At the HSE06@PBE level, a sheet of In5GaSe6 [Cm] (1 layer) (remark: doubtful) shows an ionization potential of 6.27 eV. According to DFT (PBE), the (11-20) surface plane of GaLuO3 [R3c, rhombohedral] (10.8 Å film) has an ionization potential of 6.54 eV. At the PBE0@PBE level, an isolated sheet of BN [P-6m2, hexagonal] (4 layers) (remark: doubtful) shows an ionization potential of 7.05 eV. According to WC, the (010) surface plane of Ga2InP3 [Imm2, orthorhombic] (11.8 Å film) has an ionization potential of 5.29 eV.